Simulation summary

PBEsol predicts that the band of the O-H stretch of OH bonded to Si (one mode per cell) at the reacting site before the step Si-O-H* + HfCl4 → Si-O-HfCl3* + HCl (earlier: SiCl4 binds at O-H and loses Cl as HCl, then H2O replaces the grafted group's Cl with OH, releasing HCl (three times)) on α-cristobalite SiO$_2$(101) surface with 4.9 single silanol groups per nm² (1.6 nm² per periodic cell) (remark: not checked against measurements; rough, from few k-points) has an in-plane IR intensity per cell (x + y) of 4.4 km/mol.
r²SCAN+rVV10//rev-vdW-DF2 gives the surface reaction HCN(a) → CH(a) + N(a) on the Si termination of NbSi$_2$(10$\bar{1}$2) in the presence of 3.9 preadsorbed Si atoms per nm² (slab cell with a surface area of 1.53 nm²) (remark: the same calculation in rev-vdW-DF2 missed its lab check on clean surfaces' barriers; the search may have missed a lower arrangement of the layer) an E$_{TS}$ − E$_{IS}$, with the adsorbed reactant as initial state of 1.14 eV and an apparent activation energy relative to the gas-phase reactant of -0.55 eV.
r²SCAN on HSE06 geometries gives the gallium–vacancy complex (GaZr–VO) in m-zirconium dioxide (charge -2, spin 1/2, on the O site with 3 Zr at a mean 2.09 Å, about C1 symmetry, nucleus: O with 3 Zr at 2.04 to 2.18 Å, 3.82 Å from the atom with the most spin) a ¹⁷O C$_Q$ of 0.85 MHz and a Voronoi atomic spin population ρ of 0.013 electrons.
r²SCAN+rVV10 gives (La, Ga) co-substituted perovskite BaTiO$_3$ (2 La on Ba sites and 2 Ga on Ti sites per 8 formula units) (stress-free monoclinic Cm structure, one SQS configuration) (remark: not checked against measurements) an oxygen character of the valence-band-edge states of 0.98, a fraction of Ti character at the bottom of the conduction band of 0.91 and a fraction of O character at the bottom of the conduction band of 0.07.
PBEsol gives rock salt AlN with B on 8.33% of the cation sites and Y on 8.33% of the cation sites (stress-free, one quasi-random Al40B4Y4N48 cell) (remark: the same calculation in HSE06 missed its lab check) a theoretical band gap (counting any defect levels) of 2.77 eV.
LAK on r²SCAN geometries predicts that an In atom (bonded to 5 O; 3.92 Å from the defect) at an O vacancy holding one H (charge +1; as H on metal; the missing O was bonded to 2 In and 1 Zn; nearest metals In at 2.1 Å, Zn at 2.5 Å, Zn at 2.6 Å, In at 2.7 Å and Zn at 3.2 Å) in amorphous mixed oxide of indium, gallium and zinc in the atomic proportions 2:1:2 (remark: such values missed their lab check, which had only other elements; a learned potential made the glass) has a ¹¹⁵In C_Q of 265 MHz.
PBEsol on rescaled r²SCAN geometries predicts that interstitial fluorine ($\mathrm{F_{i}}$) in rhenium [P6$_3$/mmc, #194] (1 bar F$_2$ atmosphere, in the absence of compound formation) (remark: not checked against measurements) has a log10 of the fluorine solubility (atoms per host atom) at 100 °C of -35.1, a log10 of the fluorine solubility (atoms per host atom) at 400 °C of -21.5 and a log10 of the fluorine solubility (atoms per host atom) at 800 °C of -15.1.
r²SCAN gives a silver substitutional on zirconium (AgZr) in zircon-type ZrSiO$_4$ (remark: this charge state isn't settled) an Ag–O nearest-neighbour bond length for charge -2 of 2.18 Å, an off-center displacement of Ag (charge state -2) of 0.00 Å, an Ag–O nearest-neighbour bond length for charge -3 of 2.27 Å and an off-center displacement of Ag (charge state -3) of 0.00 Å.
r²SCAN predicts that InGaZnO$_4$ (R3m) with [Se_O] = 7.7×10²⁰ cm⁻³ (1.56% of all O sites) (Ga and Zn in different layers, q = 0 dopant with periodic images, nearest neighbors 1 Ga and 3 Zn, r2SCAN lattice of the undoped host, site point group 3m, no SOC) (remark: not checked against measurements; another form is close in energy, and other methods may prefer it) has a CBM shift upon doping, with host-core alignment of 0.050 eV, an unfolded spectral weight of the conduction band minimum of 98 % and a Se contribution to the conduction band minimum of 0.7 %.
CCSD(T)//ωB97X-D3(BJ) predicts that the bimolecular gas-phase insertion step GeH$_2$ + TaI$_5$ → Ta(GeH$_2$I)I$_4$ (remark: the same calculation in ωB97M-V missed its lab check on transition metals' reaction enthalpies; the bond is only partly broken in the product) has a H(products) − H(reactants) at 298 K of -193.6 kJ mol⁻¹.
LDA on r²SCAN+rVV10 geometries predicts that a polar Pca2_1 Hf$_{0.5}$Zr$_{0.5}$O$_2$(001) slab between the (110) faces of two tungsten electrodes shorted together (8 cation planes thick, ordered alloy, bcc W strained to fit the film, abrupt single-domain model, polarization counted from cubic fluorite, with Mg in place of all the outermost cations and 1 O removed for each outermost cation at its top interface, polarized toward the top interface) (remark: not checked against measurements; the film became distorted at an interface) has an electric field in the film perpendicular to the interfaces (positive in the polarisation direction) of 3.8 MV/cm.
transition-state theory with Eckart tunneling on ωB97M-V//ωB97X-D3(BJ) gives the gas-phase ligand-exchange reaction SnH$_2$Cl$_2$ + AlH$_3$ → SnH$_3$Cl + AlH$_2$Cl (remark: not checked against measurements; part of the path wasn't followed, so the barrier may be higher; overstated, as the saddle lies below the reactants) a log10 P$_{rxn}$ (per collision, T = 100 °C, high-pressure limit) of 0.0, a log10 P$_{rxn}$ (per collision, T = 200 °C, high-pressure limit) of -0.1, a log10 P$_{rxn}$ (per collision, T = 300 °C, high-pressure limit) of -0.3 and a log10 P$_{rxn}$ (per collision, T = 400 °C, high-pressure limit) of -0.8.
rev-vdW-DF2 gives Cu(100) with subsurface interstitial H (weakest-bound H at 15.4 atoms/nm² (9/cell), most stable site at 2.15–4.3 Å depth, others still adsorbed) (remark: metastable, as a structure with another adatom moved lies lower) a maximum host displacement Δr$_{max}$ due to all H atoms in the cell of 0.21 Å and a lattice distortion energy of the host per cell, induced by all H atoms together of 0.49 eV.
LAK on r²SCAN geometries gives an H atom (neighbours Ga at 1.74 Å (which has 4 O), In at 1.95 Å (5 O), In at 2.45 Å (5 O); nearest O at 2.33 and 2.41 Å) at interstitial H (charge -1; as H on metal; nearest metals Ga at 1.7 Å, In at 1.9 Å, In at 2.4 Å, Ga at 2.9 Å and Ga at 3.4 Å) in non-crystalline In-Ga oxide of metal composition In:Ga = 1:2 (remark: such values missed their lab check, which had only other elements; a learned potential made the glass; usually not the lowest form at this charge) a ²H NMR quadrupolar coupling parameter C_Q of -0.041 MHz and an electric-field-gradient (EFG) asymmetry η of 0.55.
optB88-vdW//rev-vdW-DF2 predicts that OH on Mo(321) at an initial Cp coverage of 2.4 nm⁻² (slab cell with a surface area of 1.67 nm²) (remark: the same calculation in rev-vdW-DF2 missed its lab check on clean surfaces; the layer rearranges into a lower form than its reference; the clean surface's cell may differ in width) has a shift in adsorption energy vs. the clean surface (positive if weaker) of 0.19 eV.
HSE06 predicts that a chromium substitutional on titanium (CrTi) in anatase titanium dioxide [I4$_1$/amd, #141] (charge 0, spin 1, about C2v symmetry, nucleus: O with 2 Ti at 1.90 to 1.96 Å and 1 Cr at 1.95 Å, 1.95 Å from the atom with the most spin, mean of 2 alike) has a Fermi contact hyperfine coupling a$_{iso}$ of ¹⁷O of 2.33 MHz, a ¹⁷O anisotropic hfi parameter (A∥ − a)/2 of 1.69 MHz, a ¹⁷O C$_Q$ of -2.56 MHz, an EFG asymmetry (V$_{xx}$ − V$_{yy}$)/V$_{zz}$ of 0.38, a Voronoi atomic spin population ρ of 0.025 electrons and a net s-electron spin within the atom's projector augmented-wave sphere of -0.001 electrons.